Calculated properties

Ga$_3$InN$_3$As(0 1 0) (space group Cm), film thickness 3.5 Å; HISS; computed direct gap E$_g$,dir 3.470 eV
Y$_2$SiS (space group I4$_1$/amd); PBEsol; formation energy -1.5 eV per atom
Zr$_4$S$_5$SeTe$_2$ (space group Pm); r2SCAN (remark: doubtful: the average over energy may be far from the value at the Fermi level itself, and can even change the other way); average DOS within approximately ±0.4 eV of the Fermi level 0.119 states/eV per atom
ordered BaS$_{0.25}$Se$_{0.75}$(11$\bar{2}$0) (space group R$\bar{3}$m), film thickness 6.9 Å; PBEsol; EA 2.4 eV